Calculated properties

Calculations on gaseous VF4⁺ (singlet, cation of: vanadium tetrafluoride) with ωB97X-D3(BJ) yield a r(V-F) (center to ligand) of 1.643 Å, a minimum F-V-F angle of 109 ° and a maximum F-V-F angle of 110 °.